Within r2SCAN+rVV10, ordered GeTe0.8Se0.2 [Imm2] is found to have a density of 6.03 g/cm^3, a decomposition energy ΔEd (compound minus competing phases) of 45 meV atom⁻¹ and an atomisation energy per atom of 3.36 eV/atom.
Within r2SCAN+rVV10, Cs2NaYBr6 [I4/m] is found to have a density of 4.04 g/cm^3 and an atomisation energy per atom of 3.70 eV/atom. In experiments on Cs2NaYBr6 (Fm-3m), the density is 3.9 g/cm³ (Ce-doped).